First-principles data

Compound  Case  Functional  Remark  Result
amorphous InGaZnO<sub>4</sub> with a low mass density of 4.75 g cm⁻³  H atom (neighbours Ga at 1.61 Å (which has 3 O), Zn at 1.74 Å (3 O); nearest O at 2.77 and 2.81 Å) at an O vacancy holding one H (charge 0; as H on metal; the missing O was bonded to 1 Ga and 3 Zn; nearest metals Ga at 1.6 Å, Zn at 1.8 Å, Zn at 2.2 Å, Zn at 3.7 Å and Zn at 3.8 Å)  HSE06 on r2SCAN geometries  not checked against measurements; a learned potential made the glass; this form is never the stable one in HSE06  isotropic ¹H hyperfine coupling 2 MHz; principal ¹H hyperfine value (smallest in size) 0.7 MHz; principal ¹H hyperfine value (middle in size) 1.1 MHz; principal ¹H hyperfine value (largest in size) 4.2 MHz
low-cristobalite SiO<sub>2</sub>(101) (single-silanol coverage: 4.9 nm⁻²)  band of the O-H stretch of hydrogen-bonded OH bonded to Si (the lower in wavenumber of 2 such; one mode per cell) at the reacting site after the step O-H* + SiMe2(NMe2)2 → O-SiMe2(NMe2)* + HNMe2, 1.6 nm² supercell  r2SCAN+rVV10  the product may have lower forms  mean length of the stretching bonds 1.033 Å; Cartesian force constant between the bond's two atoms (along the bond) 22.5 eV/Å²; hydrogen-bond length from H to N 1.59 Å
atomic Zn adsorbate/Ru(0001) system  -  r2SCAN+rVV10//rev-vdW-DF2  the same calculation in rev-vdW-DF2 missed its lab check on binding energies  harmonic free energy of adsorption at 10 Pa (200 °C) -1.11 eV; harmonic free energy of adsorption at 10 Pa (300 °C) -0.91 eV; harmonic free energy of adsorption at 10 Pa (400 °C) -0.71 eV
(-111)-oriented monoclinic HfO<sub>2</sub> after surface hydroxylation (2.3 × 10¹⁴ terminal and 2.3 × 10¹⁴ bridging OH groups/cm²)  surface Hf atom (bonded to 6 O, and to O of the adsorbate; 1.6 Å below the adsorbate-free surface's top heavy atom; one of 2 alike) beside intact adsorbed RuO4, surface coverage 0.76 nm⁻²  HSE06 ΔSCF on r2SCAN+rVV10 geometries  its lab check passed, but had no case like this; less sure for a transition metal in a compound  core-level Hf 4f7/2 binding-energy shift (relative to the substrate's own line) -0.02 eV
clean copper (111) surface  reaction Hf(OtBu)4 → Hf(OtBu)3* + OtBu* (Hf(OtBu)4 = tetrakis(tert-butoxo)hafnium) at a full inhibitor layer of 3-hexyne (bound by hexyne → C6H9* + ½ H2; 2.7 per nm²), less one molecule per cell,, 1.48 nm² surface unit cell  r2SCAN+rVV10  the inhibitors move aside, over an unknown barrier  Bader charge of the reacting Cu atom at the transition state 0.51 e; Bader charge of the reacting Hf atom at the transition state 2.53 e; Bader charge of the reacting O atom at the transition state -1.14 e
Cl at the Σ7 (321)[-111] symmetric tilt grain boundary in bcc Mo  interstitial, 5.38 solute atoms per nm²  PBEsol + Landauer transport  the same calculation in r2SCAN missed its lab check on pure metals' clean boundaries; the solute changed the boundary's structure; may not be converged  specific resistance added to the clean boundary's 0.296 fΩ m²; specific resistance 1.03 fΩ m²; mean electron reflection probability 56.0 %; Landauer conductance per area 0.5417 ×10¹⁵ S/m²
an adatom of S on free-standing monolayer 2H-MoTe2  -  HSE06 hybrid DFT  may be a broken-symmetry spin state; such sites, shapes and spins missed their lab check  net spin moment (charge -1) 1 μB